{"formula": "dissociation of adsorbed CH3C(CH2)CH3 into adsorbed CH3C(CH2)CH2 and H on Mo(321)", "xc": "rev-vdW-DF2", "remark": "not checked against measurements", "reaction energy (each species adsorbed separately) [eV]": -0.91}